gas-phase dissociative electron attachment e⁻ + tBu-dad → (CH3)3CNCHCHN⁻ + tBu, parent molecule: 1,4-di-tert-butyl-1,4-diazabutadiene by PBE0-D3(BJ)//ωB97X-D3(BJ) (remark: not checked against measurements) -> reaction threshold energy from thermochemistry at 0 K 2.11 eV
gas-phase dissociative electron attachment e⁻ + RuMe(CO)2 → Ru(CO)2⁻ + CH3 by ωB97M-V//ωB97X-D3(BJ) (remark: not checked against measurements; unsure, as CCSD(T) disagrees) -> reaction threshold energy from thermochemistry at 0 K 1.12 eV
gas-phase ion-pair formation e⁻ + Ti(MeCp)I3 → Ti(MeCp)I2⁺ + I⁻ + e⁻ by PBE0-D3(BJ)//ωB97X-D3(BJ) (remark: not checked against measurements) -> reaction threshold energy from thermochemistry at 0 K 6.67 eV
reaction WFCl₄(g) + e⁻ → WCl₄⁺(g) + F⁻(g) + e⁻ by B2GP-PLYP-D3(BJ)//ωB97X-D3(BJ) (remark: not checked against measurements) -> reaction threshold energy from thermochemistry at 0 K 8.97 eV
gas-phase ion-pair formation e⁻ + SeCl(SMe) → SeCl⁻ + SMe⁺ + e⁻ by B2GP-PLYP-D3(BJ)//ωB97X-D3(BJ) (remark: not checked against measurements) -> reaction threshold energy from thermochemistry at 0 K 9.16 eV
dissociation of gas-phase BH(NH₃) on electron capture into neutral H and a loose fragment complex of overall formula B(NH₃)⁻ by r2SCAN-D4//ωB97X-D3(BJ) (remark: not checked against measurements; a ground state's spin is unsure) -> reaction threshold energy from thermochemistry at 0 K 0.13 eV
gas-phase ion-pair formation e⁻ + TaCl5(NMe3) → TaCl4(NMe3)⁺ + Cl⁻ + e⁻ by ωB97M-V//ωB97X-D3(BJ) (remark: not checked against measurements) -> reaction threshold energy from thermochemistry at 0 K 6.46 eV
gas-phase dissociative ionization e⁻ + Si(NH2)(NMe2)2 → Si(NMe2)2⁺ + NH2 + 2 e⁻ by ωB97M-V//ωB97X-D3(BJ) (remark: not checked against measurements) -> reaction threshold energy from thermochemistry at 0 K 9.95 eV
reaction SiHF₂I(g) + e⁻ → SiF₂I⁺(g) + H⁻(g) + e⁻ by ωB97M-V//ωB97X-D3(BJ) (remark: not checked against measurements) -> reaction threshold energy from thermochemistry at 0 K 11.26 eV
gas-phase dissociative electron attachment e⁻ + SnH3(SiMe3) → SnH3⁻ + SiMe3 by r2SCAN-D4//ωB97X-D3(BJ) (remark: not checked against measurements) -> reaction threshold energy from thermochemistry at 0 K 0.90 eV
reaction TiClBr(g) + e⁻ → TiCl⁺(g) + Br⁻(g) + e⁻ by B2GP-PLYP-D3(BJ)//ωB97X-D3(BJ) (remark: not checked against measurements) -> reaction threshold energy from thermochemistry at 0 K 8.16 eV
dissociative electron ionisation of an isolated Rh(O)H₂ molecule giving neutral Rh(O)H, H⁺ and 2 outgoing electrons by PBE0-D3(BJ)//ωB97X-D3(BJ) (remark: not checked against measurements) -> reaction threshold energy from thermochemistry at 0 K 16.03 eV
electron-impact ion-pair formation from gas-phase Ga(NCO)₂ yielding Ga(NCO)⁺ and NCO⁻ by ωB97M-V//ωB97X-D3(BJ) (remark: not checked against measurements) -> reaction threshold energy from thermochemistry at 0 K 8.32 eV
dissociative electron ionisation of an isolated C₂F₆ molecule giving neutral C₂F₅, F⁺ and 2 outgoing electrons, parent molecule: hexafluoroethane by CCSD(T)//ωB97X-D3(BJ) -> reaction threshold energy from thermochemistry at 0 K 22.70 eV
gas-phase ion-pair formation e⁻ + VO(OMe)2 → V(OMe)2⁺ + O⁻ + e⁻ by r2SCAN-D4//ωB97X-D3(BJ) (remark: not checked against measurements) -> reaction threshold energy from thermochemistry at 0 K 12.09 eV
the gas-phase ion-pair formation e⁻ + CuCp(NCMe) → CuCp⁻ + MeCN⁺ + e⁻, NCMe: acetonitrile by ωB97M-V//ωB97X-D3(BJ) (remark: not checked against measurements; a structure keeps a stray imaginary mode) -> reaction threshold energy from thermochemistry at 0 K 12.54 eV
dissociative electron ionisation of an isolated SnBr₄ molecule giving neutral SnBr₃, Br⁺ and 2 outgoing electrons by PBE0-D3(BJ)//ωB97X-D3(BJ) (remark: not checked against measurements) -> reaction threshold energy from thermochemistry at 0 K 14.66 eV
gas-phase dissociative ionization e⁻ + Ru(Me-amd)2 → Ru(Me-amd) + Me-amd⁺ (rearranged) + 2 e⁻, Me-amd: N,N'-dimethylacetamidinato by B2GP-PLYP-D3(BJ)//ωB97X-D3(BJ) (remark: not checked against measurements; a ground state's spin is unsure) -> reaction threshold energy from thermochemistry at 0 K 12.80 eV
the gas-phase dissociative ionization e⁻ + ZrCpCl3 → ZrCl3⁺ + Cp + 2 e⁻ by B2GP-PLYP-D3(BJ)//ωB97X-D3(BJ) (remark: not checked against measurements) -> reaction threshold energy from thermochemistry at 0 K 12.27 eV
reaction ZrH₃(g) + e⁻ → ZrH₂⁻(g) + H(g) by CCSD(T)//ωB97X-D3(BJ) (remark: not checked against measurements) -> reaction threshold energy from thermochemistry at 0 K 2.29 eV
reaction CrF₃(g) + e⁻ → CrF₂⁻(g) + F(g) by CCSD(T)//ωB97X-D3(BJ) (remark: not checked against measurements) -> reaction threshold energy from thermochemistry at 0 K 3.12 eV
reaction PtOF₂(g) + e⁻ → PtOF⁺(g) + F⁻(g) + e⁻ by ωB97M-V//ωB97X-D3(BJ) (remark: not checked against measurements) -> reaction threshold energy from thermochemistry at 0 K 10.19 eV
gas-phase dissociative electron attachment e⁻ + SiMe2(NEt2) → SiMe2 + NEt2⁻ by ωB97M-V//ωB97X-D3(BJ) (remark: not checked against measurements) -> reaction threshold energy from thermochemistry at 0 K 2.07 eV
reaction Ir(O)H₂(g) + e⁻ → Ir(O)H⁻(g) + H(g) by r2SCAN-D4//ωB97X-D3(BJ) (remark: not checked against measurements) -> reaction threshold energy from thermochemistry at 0 K 0.95 eV